Calculated properties

compound  case  theory  remark  log10 of the rate constant in s⁻¹ at 400 °C  log10 of the rate constant in s⁻¹ at 600 °C  log10 of the rate constant in s⁻¹ at 800 °C  log10 of the rate constant in s⁻¹ at 1000 °C
otherwise H-covered Si(110)  reaction Cl* + H* → HCl(g) (recombinative desorption) at two bonded surface atoms (Si-Cl and Ge-H), 1.25 nm² cell  transition-state theory on HSE06-D3(BJ)//r2SCAN+rVV10  r2SCAN+rVV10 missed its lab check on barriers; the products lie above the transition state  -4.3  -0.2  2.4  4.1